formula, symmetry, system, theory, remark, result
Cd6MnNi, P4/mmm, -, PBEsol+DMFT, -, maximum dynamically screened moment of a d shell in the paramagnetic state 3.338 Bohr magnetons; largest unscreened (instantaneous) d-shell local moment 3.471 Bohr magnetons
Al2CuNiPt2, R3m, "neutral copper-site vacancy, 24-atom host supercell", PBEsol+DMFT, -, maximum dynamically screened moment of a d shell in the paramagnetic state 0.300 Bohr magnetons; largest unscreened (instantaneous) d-shell local moment 1.034 Bohr magnetons
LaOSe2V, C2/m, "substitutional cobalt impurity at the vanadium site (12-fold site), 1/6 substitution", PBEsol+DMFT, -, maximum dynamically screened moment of a d shell in the paramagnetic state 2.428 Bohr magnetons; largest unscreened (instantaneous) d-shell local moment 2.515 Bohr magnetons
NiWO4, P2/c, "Al substituting for W, 25% Al", PBEsol+DMFT, not the ground state, maximum dynamically screened moment of a d shell in the paramagnetic state 1.778 Bohr magnetons; largest unscreened (instantaneous) d-shell local moment 1.848 Bohr magnetons
Pt2Ni12Si7, P-6, -, PBEsol+DMFT, -, maximum dynamically screened moment of a d shell in the paramagnetic state 0.040 Bohr magnetons; largest unscreened (instantaneous) d-shell local moment 0.977 Bohr magnetons
CoFe3NiPd, Pm, -, PBEsol+DMFT, -, maximum dynamically screened moment of a d shell in the paramagnetic state 2.356 Bohr magnetons; largest unscreened (instantaneous) d-shell local moment 2.649 Bohr magnetons
Fe7GaN2, Fm-3m, "neutral nitrogen-site vacancy, 40-atom host supercell", PBEsol+DMFT, -, maximum dynamically screened moment of a d shell in the paramagnetic state 2.732 Bohr magnetons; largest unscreened (instantaneous) d-shell local moment 2.900 Bohr magnetons
Fe2O6SnTl, R3, "substitutional manganese impurity at the iron site (site 2 of 2), 1/8 substitution", PBEsol+DMFT, -, maximum dynamically screened moment of a d shell in the paramagnetic state 4.800 Bohr magnetons; largest unscreened (instantaneous) d-shell local moment 4.819 Bohr magnetons
F6GaNiTl, P312, "(11-20) surface, 7.8 Å thick layer", PBEsol+DMFT, -, maximum dynamically screened moment of a d shell in the paramagnetic state 1.936 Bohr magnetons; largest unscreened (instantaneous) d-shell local moment 1.952 Bohr magnetons
Bi2MnO6Zn, R3, -, PBEsol+DMFT, -, maximum dynamically screened moment of a d shell in the paramagnetic state 2.935 Bohr magnetons; largest unscreened (instantaneous) d-shell local moment 3.131 Bohr magnetons
Ta2CrFe2Ru, C2/m, -, PBEsol+DMFT, -, maximum dynamically screened moment of a d shell in the paramagnetic state 0.561 Bohr magnetons; largest unscreened (instantaneous) d-shell local moment 1.987 Bohr magnetons; quasiparticle mass enhancement factor m*/mb 1.441
Al6NbV, P4/mmm, -, PBEsol+DMFT, -, maximum dynamically screened moment of a d shell in the paramagnetic state 0.153 Bohr magnetons; largest unscreened (instantaneous) d-shell local moment 1.842 Bohr magnetons